| Crystal | Case | Theory | Remark | Result |
|---|---|---|---|---|
| 180° domain wall on the (110) plane in tetragonal BaTiO3 | εxx = εyy = -3%, polar axis along z | LDA on r²SCAN+rVV10 geometries | not checked against measurements | σDW 43.9 mJ/m² |
| 180° ferroelectric domain wall lying in the (21-30) plane of wurtzite BeO | IDB* with kinks 2.5 u.c. apart, migration step = shift of the existing kinks, -2% biaxial strain ⊥ c | r²SCAN+rVV10 | not checked against measurements | σDW 282.2 mJ/m²; Peierls barrier of the domain wall per unit area 221.4 mJ/m²; Ec for barrierless motion of the whole domain wall (0 K) 36 MV/cm; change in polarization across the domain wall 261.2 μC/cm² |
| 180° ferroelectric domain wall lying in the (10-10) plane of wurtzite SiC | IDB* model of the zigzag inversion domain boundary, ε11 = ε22 = -4% (3 = polar axis) | GGA-PBEsol | not checked against measurements | σDW 574.1 mJ/m²; Peierls barrier of the domain wall per unit area 1183.4 mJ/m²; change in polarization across the domain wall 420.9 μC/cm² |
| the 180° domain wall on (10-10) in wurtzite Zn0.583Mg0.417O | the zigzag inversion boundary IDB*, one random arrangement of 216 sites | r²SCAN on r²SCAN+rVV10 geometries | not checked against measurements | σDW 149 mJ/m²; mean areal energy barrier for flat-wall motion over one step 207 mJ/m² |
| 180° ferroelectric domain wall lying in the (21-30) plane of wurtzite GaN | IDB* with kinks 2.5 u.c. apart, migration step = shift of the existing kinks, -3% biaxial strain ⊥ c | r²SCAN+rVV10 | not checked against measurements | σDW 463.9 mJ/m²; Peierls barrier of the domain wall per unit area 270.7 mJ/m²; Ec for barrierless motion of the whole domain wall (0 K) 31 MV/cm; change in polarization across the domain wall 294.6 μC/cm² |
| the 180° domain wall on (10-10) in wurtzite Al0.926Zn0.037Ti0.037N | the zigzag inversion boundary IDB*, one random arrangement of 216 sites | r²SCAN on r²SCAN+rVV10 geometries | not checked against measurements | σDW 225 mJ/m²; mean areal energy barrier for flat-wall motion over one step 489 mJ/m² |
| 180° domain wall on the (100) plane in tetragonal Pb0.833Ca0.167TiO3 | one randomly disordered 180-site structure | r²SCAN on r²SCAN+rVV10 geometries | not checked against measurements | σDW 240 mJ/m²; mean areal energy barrier for flat-wall motion over one step 182 mJ/m² |
| (010) 180° domain wall in orthorhombic Pca21 ZrO2 | tetragonal pattern kept, polar layers shifted by half a cell, +2% biaxial strain perpendicular to the polar axis | LDA on r²SCAN+rVV10 geometries | not checked against measurements | σDW 265.9 mJ/m²; domain-wall migration barrier for a one-step shift of the whole wall, with O staying in its cation tetrahedron 70.1 mJ/m² |
| (110) 180° domain wall in orthorhombic Pca21 HfO2 | with the tetragonal pattern kept and the polar layers shifted by half a cell | r²SCAN+rVV10 | not checked against measurements | σDW 454.2 mJ/m²; domain-wall migration barrier for a one-step shift of the whole wall, with O staying in its cation tetrahedron 37.5 mJ/m²; threshold electric field for barrierless motion of the entire domain wall at 0 K (O stays in its cation tetrahedron) 2.4 MV/cm; change of P across the DW, with O remaining inside its cation tetrahedron 108.0 μC/cm²; dilation across the domain wall 10 pm |
| 180° ferroelectric domain wall lying in the (21-30) plane of wurtzite AlN | IDB* with kinks 2.5 u.c. apart, migration step = shift of the existing kinks, +5% biaxial strain ⊥ c | GGA-PBEsol | not checked against measurements | σDW 212.7 mJ/m²; Peierls barrier of the domain wall per unit area 95.7 mJ/m²; change in polarization across the domain wall 216.4 μC/cm² |
| the 180° domain wall on (11-20) in wurtzite Al0.667Sc0.167Ga0.167N | the armchair inversion boundary, one random arrangement of 240 sites | HSE06 on r²SCAN+rVV10 geometries | not checked against measurements | σDW 254 mJ/m²; mean areal energy barrier for flat-wall motion over one step 252 mJ/m² |
| 180° ferroelectric domain wall lying in the (11-20) plane of wurtzite ZnS | armchair boundary between domains of opposite polarity | r²SCAN | not checked against measurements | σDW 181.8 mJ/m²; Peierls barrier of the domain wall per unit area 132.0 mJ/m²; change in polarization across the domain wall 127.2 μC/cm² |
| the 180° domain wall on (10-10) in wurtzite Al0.741Mg0.130Ti0.130N | the zigzag inversion boundary IDB*, one random arrangement of 216 sites | HSE06 on r²SCAN+rVV10 geometries | not checked against measurements | σDW 179 mJ/m²; mean areal energy barrier for flat-wall motion over one step 365 mJ/m² |
| 180° ferroelectric domain wall lying in the (10-10) plane of wurtzite Ga0.833In0.167N | zigzag inversion domain boundary (IDB*), single random configuration of 216 sites | PBEsol on r²SCAN+rVV10 geometries | not checked against measurements | σDW 289 mJ/m²; mean areal energy barrier for flat-wall motion over one step 529 mJ/m² |
| the 180° domain wall on (10-10) in wurtzite Al0.500Sc0.250Ga0.250N | the zigzag inversion boundary IDB*, one random arrangement of 216 sites | LDA on r²SCAN+rVV10 geometries | not checked against measurements | σDW 205 mJ/m²; mean areal energy barrier for flat-wall motion over one step 373 mJ/m² |
| the 180° domain wall on (11-20) in wurtzite ZnO | the armchair inversion boundary, at +5% biaxial strain across the polar axis | LDA on r²SCAN+rVV10 geometries | not checked against measurements | σDW 139.8 mJ/m²; Peierls barrier of the domain wall per unit area 56.7 mJ/m² |
| 180° ferroelectric domain wall lying in the (11-20) plane of wurtzite Al0.750Sc0.125B0.125N | armchair 180° wall, one random site decoration, 240 sites | r²SCAN on r²SCAN+rVV10 geometries | not checked against measurements | σDW 182 mJ/m²; mean areal energy barrier for flat-wall motion over one step 171 mJ/m² |
| 180° ferroelectric domain wall lying in the (10-10) plane of wurtzite Al0.833Mg0.083Zr0.083N | zigzag inversion domain boundary (IDB*), single random configuration of 216 sites | HSE06 on r²SCAN+rVV10 geometries | not checked against measurements | σDW 198 mJ/m² |
| 180° ferroelectric domain wall lying in the (11-20) plane of wurtzite Al0.667Yb0.333N | armchair 180° wall, one random site decoration, 240 sites | PBEsol on r²SCAN+rVV10 geometries | not checked against measurements | σDW 213 mJ/m² |
| 180° ferroelectric domain wall lying in the (21-30) plane of wurtzite CuBr | kinked IDB*, kink spacing 2½ cells, migrating by kink motion | HSE06 on r²SCAN+rVV10 geometries | not checked against measurements; the cell's two walls may interact | σDW 187.9 mJ/m²; Peierls barrier of the domain wall per unit area 43.5 mJ/m² |
| the 180° domain wall on (10-10) in wurtzite Zn0.667Mg0.333O | the zigzag inversion boundary IDB*, one random arrangement of 216 sites | LDA on r²SCAN+rVV10 geometries | not checked against measurements | σDW 176 mJ/m²; mean areal energy barrier for flat-wall motion over one step 232 mJ/m² |
| 180° ferroelectric domain wall lying in the (11-20) plane of wurtzite MgSe | a-plane (armchair) inversion domain boundary, +3% basal-plane biaxial strain | LDA on r²SCAN+rVV10 geometries | not checked against measurements | σDW 68.5 mJ/m²; Peierls barrier of the domain wall per unit area 60.3 mJ/m² |
| the 180° domain wall on (10-10) in wurtzite Al0.667Sc0.167Ga0.167N | the zigzag inversion boundary IDB*, one random arrangement of 216 sites | r²SCAN+rVV10 | not checked against measurements | σDW 216 mJ/m²; mean areal energy barrier for flat-wall motion over one step 454 mJ/m² |
| 180° ferroelectric domain wall lying in the (10-10) plane of wurtzite InN | IDB* running along the zigzag direction | r²SCAN | not checked against measurements; one structure has almost no gap | σDW 207.7 mJ/m²; Peierls barrier of the domain wall per unit area 356.7 mJ/m² |